Calculated properties

Crystal  Symmetry  System  Method  Remark  Result
MoVTa  P3m1  -  optB88-vdW  -  elastic Debye temperature θ_D 314.3 K
ordered Ta0.5Nb0.5Ru3  P4/mmm  -  SCAN  doubtful: it includes the strain energy of another functional's geometry  formation energy -0.14 eV atom⁻¹
AlGa2P3  Cc  +2.25% uniaxial strain along [001], other dimensions held  HSE06@PBE  -  theoretical VBM–CBM gap 2.23 eV
SnSi5Ge6  Pm  +1.6% uniaxial strain along [100]  GFN1-xTB (tight binding)  -  volume 24.0 Å³ per atom
WTa3C4  P2/m  -  r2SCAN  -  volume 11.0 Å³ per atom
Mg2CdZnO4  Pm  -0.8% biaxial strain in the (001) plane  PBEsol  doubtful  average ε_∞ 4.163; polarization-averaged long-wavelength refractive index 2.040
ordered GeSn1.5Si0.5N4  Pm  +1.5% biaxial strain in the (100) plane  r2SCAN  -  maximum first-shell bond length around nitrogen 2.086 Å; lattice strain Δd/d_0 of the (100) planes -1.415 %
Ge3C  P-4m2  -  PBE  -  formation energy 0.53 eV atom⁻¹
ordered Sc0.5Al0.5N  C2/m  -  PET-OMat-S (machine-learned potential)  -  volume 10.1 Å³ per atom
Ni3Pt2Co3  P4mm  -  EAM (force field)  without LO-TO splitting  top zone-centre optical mode 283 cm^-1
Sn5MgO6  Cm  -  PBE+D3(BJ)  -  formation energy -1.52 eV atom⁻¹
GePb5  P3m1  -  SCAN  doubtful: it includes the strain energy of another functional's geometry  formation energy 0.12 eV atom⁻¹